CBr4 in I-42m, pressure: 1 GPa by SCAN+rVV10 → theoretical direct band gap 2.861 eV
Hf2TiSe6 in C2/m by HSE06+D3(BJ) → theoretical direct band gap 0.728 eV
PdGeTe3 in C2/m by r²SCAN+rVV10 → theoretical direct band gap 0.282 eV
ordered In0.25Al0.75S in P6_3mc, biaxial ε_∥ = +2%, (0001) plane by HSE06+D3 → theoretical direct band gap 2.822 eV, energy relative to the unstrained structure 7.136 meV per atom, ⟨σ_∥⟩ (tension positive) 2.415 GPa
ordered Rb0.5K0.5HSO3 in P1, uniaxial strain ε = +1.5% along [001] by DFT (r2SCAN) → theoretical direct band gap 5.427 eV
C2H2N2S in Pnma, at 4 GPa by HSE06+D3(BJ) → theoretical direct band gap 3.053 eV
Cd2Hg4S3Se3 in P3m1, biaxial ε_∥ = +3.6%, (0001) plane by r²SCAN0 → theoretical direct band gap 1.164 eV
Ge4Sn2STe5 in P3m1 by TPSSh → theoretical direct band gap 0.814 eV